Simulation summary

We ran DFT-LDA on the neutral Vac_{Si} defect (4-fold site) in orthorhombic Ge₂N₈Si₃Sn (Imm2, #44) (28-atom supercell, referenced to the pure elements) (remark: doubtful: it includes the strain energy of another functional's geometry) and found that its formation enthalpy is 8.18 eV.
We ran DFT (PBEsol) on the neutral Vac_{Ca} defect in hexagonal CaGeZn (P6₃/mmc, #194) (24-atom supercell, referenced to the pure elements) and found that its formation enthalpy is 3.23 eV.
When the neutral Vac_{Ag} defect in monoclinic AgBaLaS₃ (C2/m, #12) (36-atom supercell, referenced to the pure elements) is calculated with MS1 (remark: doubtful: it includes the strain energy of another functional's geometry), the formation enthalpy is 0.59 eV.
We ran PET-OMat-S (machine-learned potential) on the neutral Vac_{Fe} defect in marcasite FeS₂ (iron-rich, 24 atoms/cell) and found that its formation enthalpy is 2.37 eV.
When the neutral Ti_{V} defect in orthorhombic N₄Ti₂VZr (F222, #22) (32-atom supercell, referenced to the pure elements) is calculated with r2SCAN meta-GGA (remark: doubtful: it includes the strain energy of another functional's geometry), the formation enthalpy is -1.10 eV.
We ran DFT-LDA on a neutral N vacancy in Sr3RhN3 (P63/m) (28-atom cell, from the pure elements) (remark: doubtful: it includes the strain energy of another functional's geometry) and found that its formation enthalpy is 2.10 eV.
We ran r2SCAN+D3(BJ) on the neutral Se_{Mo} defect (next to 1 S and 5 Se) in monoclinic Mo₃S₅Se₅W₂ (Cm, #8) (30-atom supercell, referenced to the pure elements) and found that its formation enthalpy is 5.75 eV.
When the neutral Vac_{Np} defect in cubic Al₂Np (Fd3̄m, #227) (neptunium-rich, 24 atoms/cell) is calculated with MACE-MPA-0 (machine-learned potential), the formation enthalpy is 1.61 eV.
We ran rMS-RPBEl on the neutral Rh_{Hf} defect in hexagonal Al₃Hf₃Rh₂ (P6̄2m, #189) (24-atom supercell, referenced to the pure elements) (remark: doubtful: it includes the strain energy of another functional's geometry) and found that its formation enthalpy is 0.64 eV.
We ran DFT (PBEsol) on the neutral Vac_{Al} defect (site 2 of 2) in monoclinic AlAs₃GaIn (C2, #5) (36-atom supercell, referenced to the pure elements) and found that its formation enthalpy is 3.44 eV.
We ran MACE-MPA-0+D3(BJ) (machine-learned potential) on the neutral Vac_{Sr} defect (site 1 of 5) in monoclinic Ca₃Si₄Sr₅ (Pm, #6) (24-atom supercell, referenced to the pure elements) and found that its formation enthalpy is 2.38 eV.
When the neutral Sr_{Mg} defect (site 1 of 3) in tetragonal Al₂Mg₆Sr (P4/mmm, #123) (72-atom supercell, referenced to the pure elements) is calculated with r2SCAN meta-GGA, the formation enthalpy is 0.87 eV.
We ran DFT (PBEsol) on the neutral Hᵢ defect in tetragonal Ge₂RuZr₂ (P4/mbm, #127) (30-atom supercell, referenced to the pure elements) and found that its formation enthalpy is -0.87 eV.
When the neutral Cuᵢ defect in triclinic Br₂I₂Zr (P1̄, #2) (30-atom supercell, referenced to the pure elements) is calculated with vdW-DF2 (remark: doubtful: it includes the strain energy of another functional's geometry), the formation enthalpy is 1.53 eV.
We ran r2SCAN meta-GGA on the neutral Vac_{Sb} defect (5-fold site) in tetragonal AgBaCuSb₂ (P4/nmm, #129) (30-atom supercell, referenced to the pure elements) and found that its formation enthalpy is 2.31 eV.
When the neutral Vac_{Sn} defect in tetragonal Rh₂SnTi (I4/mmm, #139) (32-atom supercell, referenced to the pure elements) is calculated with r2SCAN meta-GGA, the formation enthalpy is 2.37 eV.
When the neutral Csᵢ defect in trigonal CsIO₆Ti (P312, #149) (27-atom supercell, referenced to the pure elements) is calculated with DFT (PBEsol), the formation enthalpy is -1.47 eV.
When the neutral Vac_{Zn} defect in tetragonal Sc₂YZn (P4/mmm, #123) (32-atom supercell, referenced to the pure elements) is calculated with DFT (PBEsol), the formation enthalpy is 1.61 eV.
We ran DFT (PBEsol) on the neutral Vac_{Nb} defect in tetragonal NbPdTi₂ (P4/mmm, #123) (32-atom supercell, referenced to the pure elements) and found that its formation enthalpy is 2.64 eV.
We ran HSE06 hybrid DFT on the neutral Vac_{Mg} defect (site 3 of 3) in tetragonal Cu₄Mg₅Rh (P4/mmm, #123) (40-atom supercell, referenced to the pure elements) (remark: doubtful: it includes the strain energy of another functional's geometry) and found that its formation enthalpy is 2.50 eV.
When a neutral S vacancy in Zn4SSe3 (Cm) (32-atom cell, from the pure elements) is calculated with HSE06 hybrid DFT, the formation enthalpy is 3.95 eV.
When the neutral Vac_{Pt} defect (site 5 of 5) in trigonal Pt₅SSe₈Te (P3m1, #156) (45-atom supercell, referenced to the pure elements) is calculated with MACE-MPA-0 (machine-learned potential) (remark: doubtful: it includes the strain energy of another functional's geometry), the formation enthalpy is 1.46 eV.
We ran PET-MAD-S 1.6 (machine-learned potential) on a neutral Rh vacancy (site 2 of 2) in HfNbRh6 (P4/mmm) (32-atom cell, from the pure elements) and found that its formation enthalpy is 2.49 eV.
We ran DFT (PBEsol) on the neutral Va_{Zn} defect in tetragonal Ru₂VZn (P4/mmm, #123) (32-atom supercell, referenced to the pure elements) and found that its formation enthalpy is 2.75 eV.